Computed values

When Sr2ZnSnS5 (space group Cmc2_1) is calculated with r2SCAN, the ratio of bulk modulus to shear modulus is 1.98, the vl is 4.36 km s⁻¹, the transverse speed of sound is 2.40 km s⁻¹, the average sound velocity is 2.67 km s⁻¹, the Debye temperature θD is 279 K and the minimum lattice contribution to the thermal conductivity is 0.62 W m⁻¹ K⁻¹.